Simulation summary

| compound | space group | case | functional | remark | result |
|---|---|---|---|---|---|
| HfZr3NbS10 | P3m1 | Sb substituting for S (site 7 of 10), 1 in 30 | LDA | - | density of states within about 0.4 eV of the Fermi level 0.291 states/eV per atom |
| cubic F6 Nb1 V1 | Fm3̄m | Mo atom occupying a Nb lattice site, on 1 of 4 sublattice sites | LDA | not the ground state; doubtful | density of states within about 0.4 eV of the Fermi level 0.692 states/eV per atom; spin polarisation near the Fermi level -2.36 %; net spin moment of the cell 6.96 μB; largest spin moment on one atom 2.100 μB |
| cubic Pd1 V2 | Fd3̄m | - | HISS | - | density of states within about 0.4 eV of the Fermi level 0.582 states/eV per atom |
| monoclinic Ba1 Cu2 Ge1 | C2/m | - | MS1 | - | density of states within about 0.4 eV of the Fermi level 0.400 states/eV per atom |